Simulation summary

PBE0-D3(BJ)//ωB97X-D3(BJ) gives gaseous Fe(OH)(Me-amd)⁺ (sextet, cation of: (N,N'-dimethylacetamidinato)(hydroxo)iron) (remark: the quartet is spin-contaminated, so the true gap may differ much) a relative electronic energy of the quartet state (sextet = 0) of 0.45 eV.